Si0.5Ge0.5(100), with OH on each dimer's Si and H on its Ge, on alternate sides of the row, etch step (*Ge)2(*GeH)Si(OH) + HF(g) → (*Ge)2(*GeH)SiF + H2O(g) (HF replacing OH), at the Si that starts bonded to O at 1.66, Ge at 2.39, Ge at 2.39 and Ge at 2.46 Å, whose 1.66 Å bond breaks, 1.22 nm² cell by r2SCAN+rVV10 (remark: its k-points omit Γ, so the gap may be too wide; one random arrangement of the alloy) -> lowest unoccupied eigenvalue of the reacted slab, referenced to the vacuum level, with no gas-phase products present -3.47 eV
(111) face of silicon with one hydrogen atom chemisorbed on every outermost atom, reaction Si-H* + MgCp2 → Si-Mg(C5H5)* + CpH (ligand exchange on a hydrogen-ended surface), periodic cell with a 1.15 nm² cross section by HSE06-D3(BJ)//r2SCAN+rVV10 (remark: its k-points omit Γ, so the gap may be too wide) -> lowest unoccupied eigenvalue of the final-state slab (E_vac = 0, any gas-phase product removed) -3.14 eV
hydroxylated α-cristobalite SiO2(101) (4.9 OH/nm², single silanols), etch step (*O)SiF3 + HF(g) → *OH + SiF4(g) (HF breaking the last Si-O back bond), periodic slab with a lateral area of 1.63 nm² by HSE06-D3(BJ)//r2SCAN+rVV10 -> lowest unoccupied eigenvalue of the reacted slab, referenced to the vacuum level, with no gas-phase products present -1.46 eV